Computed values

Within LDA, bilayer HfSe2 in antiparallel alignment as it slides from the AbC AcB to the AbC BaC configuration (with -4% biaxial strain applied, stacking notation starts at the bottom, capitals mark anions) (remark: not checked against measurements; rough, as the gap is nearly or fully closed) is found to have a change in the electrostatic potential step (top vacuum minus bottom vacuum) of -59.1 mV, a switchable out-of-plane polarization P_2D (half the absolute change in dipole per area) of 0.262 pC/m, an interlayer slip barrier of 11.74 meV per unit cell, an interlayer sliding barrier per unit area of 1.090 meV/Å² and a maximum interlayer shear stress of 269 MPa.
Within HSE06-D3(BJ) on r2SCAN+rVV10 geometries, an antiparallel bilayer of MgCl2 on H-MoTe2 sliding from AbA BaC to AbA CbA stacking (sites lettered from the bottom, anions in capitals, strained to a common lattice) (remark: not checked against measurements) is found to have a change in the electrostatic potential step (top vacuum minus bottom vacuum) of 23.3 mV and a switchable out-of-plane polarization P_2D (half the absolute change in dipole per area) of 0.103 pC/m.
parallel bilayer WSe2 on the sliding pathway with initial state AbA BcB and final state AbA CaC (with -4% biaxial strain applied, stacking notation starts at the bottom, capitals mark anions) was studied in HSE06-D3(BJ) on r2SCAN+rVV10 geometries (remark: not checked against measurements), where its change in the electrostatic potential step (top vacuum minus bottom vacuum) equals 63.5 mV and its switchable out-of-plane polarization P_2D (half the absolute change in dipole per area) equals 0.281 pC/m.
a bilayer of H-MoSTe (Te-Mo-S from the bottom) on WSe2 sliding from AbA BcB to AbA CaC stacking (bottom-up stacking notation, uppercase anions, strained into a commensurate 1×1 cell) was studied in HSE06-D3(BJ) on r2SCAN+rVV10 geometries (remark: not checked against measurements), where its change in the electrostatic potential step (top vacuum minus bottom vacuum) equals 65.0 mV and its switchable out-of-plane polarization P_2D (half the absolute change in dipole per area) equals 0.288 pC/m.